Computed values

1. Si vacancy with added 4 H near the interface of nitrided SiO2 on 4H-SiC(11-20), 2.2 Å into the 4H-SiC from interface 1: hybrid DFT (HSE06) (remark: one site in one model; a nearby site is lower; a lower state of another sort isn't counted; not checked against measurements) binding energy (positive if bound) relative to 4 separate atoms of interstitial H 6.8 Å into the 4H-SiC (Fermi level at the CBM of 4H-SiC) 9.37 eV